With HSEsol, we obtain for LaC8 (P6/mmm) a density of states within about 0.2 eV of the Fermi level of 0.151 states/eV per atom.
With HSE06 hybrid DFT, we obtain for a neutral Hf-on-Mg antisite (13-fold site) in Mg2Hf2Pt3 (R3m) (28-atom cell) a calculated gap between filled and empty levels of 0.000 eV.